DFT results

PbCdSeTe (R3m), P substitutional on Te, biaxially strained by +3% in the ordered crystal's own (0001) plane, 1 out of 7 / PBEsol / lattice constant a: 4.401 Å / lattice constant c: 19.83 Å / mean distance from the doped site to its 6 nearest neighbours: 2.791 Å / change in volume per atom: -1.742 %